DFT results

r2SCAN meta-GGA gives an H atom (neighbours Zn at 1.65 Å (which has 3 O), Ga at 1.96 Å (3 O); nearest O at 2.52 and 2.55 Å) at an O vacancy holding one H (charge -1; as H on metal; the missing O was bonded to 2 Ga and 1 Zn; nearest metals Ga at 1.4 Å, Ga at 1.4 Å, Zn at 1.9 Å, Ga at 3.8 Å and In at 3.8 Å) in low-density amorphous InGaZnO<sub>4</sub> (5.24 g/cm³) (remark: such values missed their lab check, which had only other elements; a learned potential made the glass; metals trap two of the electrons, and in HSE06 such forms are almost never as stable as charge +1) a ²H QCC (C_Q) of 0.041 MHz and an electric field gradient asymmetry parameter of 0.57. HSE06 on r2SCAN geometries gives an H atom (of a hydroxyl; nearest O at 0.994 and 1.76 Å; its O has Zn at 1.93 Å (which has 4 O), Zn at 2.20 Å (4 O), In at 2.37 Å (3 O)) at interstitial H (charge -1; as a hydroxyl; nearest metals Zn at 2.5 Å, Zn at 2.5 Å, In at 2.6 Å, In at 2.9 Å and In at 3.0 Å) in amorphous mixed oxide of indium, gallium and zinc in the atomic proportions 4:2:3 (remark: such values missed their lab check, which had only other elements; a learned potential made the glass; it may ionize in a larger cell; metals trap two of the electrons, and in HSE06 such forms are almost never as stable as charge +1) a ²H QCC (C_Q) of 0.209 MHz and an electric field gradient asymmetry parameter of 0.03.